Simulation summary

individual silver atom adsorbed on Si(111) whose outermost atoms are each terminated by one hydrogen atom, adsorption only, no surface reaction by r2SCAN+rVV10 (remark: this method missed its lab check) → energy gain on adsorption of an isolated atom, E(slab) + E(free atom) − E(adatom/slab) 0.63 eV